Computed values

Compound  Method  Remark  Electron barrier height [eV]  Hole barrier height [eV]
tetragonal FePt(100) on an orthorhombic GaO2H(100) substrate  r2SCAN+rVV10 with HSE06 band edges  this method failed a lab check: a barrier's change between two metals on one substrate  1.03  4.50